Calculated properties

Task: estimate the PET-MAD-S 1.6 (machine-learned potential) result for the (100) face of TiNbSi4 (Pmma) (5.4 Å slab).
Answer: surface formation energy 1.89 J/m2

Q: What does MACE-MPA-0+D3(BJ) (machine-learned potential) give for the (11-20) face of ordered Mg0.5Zn0.5Se (P3m1) (6.1 Å slab)?
A: The surface formation energy is 0.56 J/m2.